Q: What does harmonic transition-state theory on RPBE//rev-vdW-DF2 give for dissociation of adsorbed H2 into 2 adsorbed H atoms on Ir(111) at an O precoverage of 9.7 nm⁻² (lateral cell area: 1.03 nm²) (remark: the barrier may be too high, as the path starts above the reactants' lowest state; a stray imaginary mode, so a lower structure may lie near; the layer rearranges into a higher form than its reference, and a lower one may exist; the search may have missed a lower arrangement of the layer; DFT didn't follow the whole path)?
A: The 200 °C forward rate constant, log10(k/s⁻¹) is 6.1, the 300 °C forward rate constant, log10(k/s⁻¹) is 7.1, the 400 °C forward rate constant, log10(k/s⁻¹) is 7.9 and the base-10 logarithm of the reaction probability per incident gas molecule at 300 °C, if not blocked by the layer is -5.3.

Q: What does harmonic transition-state theory on rev-vdW-DF2 give for breakdown of RuH(PF2) already adsorbed on ruthenium (0001) into RuH* and PF2* (remark: this method missed its lab check on barriers)?
A: The 200 °C forward rate constant, log10(k/s⁻¹) is 8.6, the 300 °C forward rate constant, log10(k/s⁻¹) is 9.4, the 400 °C forward rate constant, log10(k/s⁻¹) is 9.9 and the lg(k_rev/s⁻¹) at 300 °C, site-normalised, unit coverages is 10.5.

Task: estimate the harmonic transition-state theory on r2SCAN+rVV10//rev-vdW-DF2 result for dissociation of adsorbed CHOH into COH* and H* on Al-terminated RuAl(100) (remark: the same calculation in rev-vdW-DF2 missed its lab check on barriers).
Answer: 200 °C forward rate constant, log10(k/s⁻¹) 1.4, 300 °C forward rate constant, log10(k/s⁻¹) 3.5, 400 °C forward rate constant, log10(k/s⁻¹) 4.9 and lg(k_rev/s⁻¹) at 300 °C, site-normalised, unit coverages 10.0

Task: estimate the harmonic transition-state theory on optB88-vdW//rev-vdW-DF2 result for the reaction Al(CH3)2* + CuI* → Al(CH3)2I* + Cu* on Al-terminated θ-CuAl2(001) (remark: the same calculation in rev-vdW-DF2 missed its lab check on barriers).
Answer: log10 k_fwd (s⁻¹ per site, unit coverages) at 200 °C 5.6, log10 k_fwd (s⁻¹ per site, unit coverages) at 300 °C 6.8 and log10 k_fwd (s⁻¹ per site, unit coverages) at 400 °C 7.6

Q: What does harmonic transition-state theory on optB88-vdW//rev-vdW-DF2 give for SiF2(ads) → SiF(ads) + F(ads) on Mo(110) at an O precoverage of 10.7 nm⁻² (lateral cell area: 1.12 nm²) (remark: the same calculation in rev-vdW-DF2 missed its lab check on clean surfaces' barriers; the layer rearranges into a higher form than its reference, and a lower one may exist; the layer has a lower arrangement that the search missed)?
A: The 200 °C forward rate constant, log10(k/s⁻¹) is 4.3, the 300 °C forward rate constant, log10(k/s⁻¹) is 5.7 and the 400 °C forward rate constant, log10(k/s⁻¹) is 6.7.

Task: estimate the harmonic transition-state theory on optB88-vdW//rev-vdW-DF2 result for the surface reaction H2* + Br* → HBr* + H* on the Si-terminated TaSi2(10-12) surface (remark: the same calculation in rev-vdW-DF2 missed its lab check on barriers; a lower path, on which other bonds change too, may exist).
Answer: log10 k_fwd (s⁻¹ per site, unit coverages) at 200 °C -3.5, log10 k_fwd (s⁻¹ per site, unit coverages) at 300 °C -1.2, log10 k_fwd (s⁻¹ per site, unit coverages) at 400 °C 0.4 and lg(k_rev/s⁻¹) at 300 °C, site-normalised, unit coverages 9.2

Q: What does harmonic transition-state theory on rev-vdW-DF2 give for the dissociation of Mo(HN(CH3)2)(NH2)* into Mo(NH2)* and HN(CH3)2* on Mo/N-terminated β-Mo2N(001) (remark: this method missed its lab check on barriers)?
A: The 200 °C forward rate constant, log10(k/s⁻¹) is 6.0, the 300 °C forward rate constant, log10(k/s⁻¹) is 7.2, the 400 °C forward rate constant, log10(k/s⁻¹) is 8.1 and the lg(k_rev/s⁻¹) at 300 °C, site-normalised, unit coverages is 8.4.

Q: What does harmonic transition-state theory on RPBE//rev-vdW-DF2 give for CH3CH(CH3)NC(CH3)NC(CH2)CH2* + O* → CH3C(CH3)NC(CH3)NC(CH2)CH2* + OH* on Cu(111)?
A: The log10 k_fwd (s⁻¹ per site, unit coverages) at 200 °C is 4.8, the log10 k_fwd (s⁻¹ per site, unit coverages) at 300 °C is 6.2, the log10 k_fwd (s⁻¹ per site, unit coverages) at 400 °C is 7.2 and the lg(k_rev/s⁻¹) at 300 °C, site-normalised, unit coverages is 2.4.

Task: estimate the harmonic transition-state theory on RPBE//rev-vdW-DF2 result for the reaction SiI* → I* + Si* on Si-terminated hexagonal MoSi2(10-11) (remark: the barrier may be too low, as DFT didn't follow the whole path).
Answer: 200 °C forward rate constant, log10(k/s⁻¹) 7.5, 300 °C forward rate constant, log10(k/s⁻¹) 8.4 and 400 °C forward rate constant, log10(k/s⁻¹) 9.0

Q: What does harmonic transition-state theory on RPBE//rev-vdW-DF2 give for the reaction Sc(Me-amd)* + H* → Sc* + HMe-amd* on Sc/Si-terminated ScSi(010) (axes c < a < b) (HMe-amd: N,N'-dimethylacetamidine, Me-amd: N,N'-dimethylacetamidinate) (remark: the program warned about an electronic state)?
A: The log10 k_fwd (s⁻¹ per site, unit coverages) at 200 °C is -14.0, the log10 k_fwd (s⁻¹ per site, unit coverages) at 300 °C is -9.1, the log10 k_fwd (s⁻¹ per site, unit coverages) at 400 °C is -5.6 and the lg(k_rev/s⁻¹) at 300 °C, site-normalised, unit coverages is 10.0.

Task: estimate the harmonic transition-state theory on optB88-vdW//rev-vdW-DF2 result for the fragmentation of adsorbed Al(CH3)2BrCl into Al(CH3)BrCl and CH3 adspecies on Al-terminated Al3Ti(110) (remark: the same calculation in rev-vdW-DF2 missed its lab check on barriers).
Answer: 200 °C forward rate constant, log10(k/s⁻¹) 1.3, 300 °C forward rate constant, log10(k/s⁻¹) 3.1, 400 °C forward rate constant, log10(k/s⁻¹) 4.4 and lg(k_rev/s⁻¹) at 300 °C, site-normalised, unit coverages 0.5

Q: What does harmonic transition-state theory on rev-vdW-DF2 give for dissociation of adsorbed CHNH2 into adsorbed CNH2 and an adsorbed H atom on Si-terminated IrSi(011) (axes b < a < c) (remark: this method missed its lab check on barriers)?
A: The 200 °C forward rate constant, log10(k/s⁻¹) is 2.6, the 300 °C forward rate constant, log10(k/s⁻¹) is 4.6, the 400 °C forward rate constant, log10(k/s⁻¹) is 6.0 and the lg(k_rev/s⁻¹) at 300 °C, site-normalised, unit coverages is 4.5.